First-principles data

Within mBEEF, C<sub>2</sub>H<sub>8</sub>NO<sub>2</sub>P (P2<sub>1</sub>/c) is found to have a calculated smallest direct gap of 6.280 eV.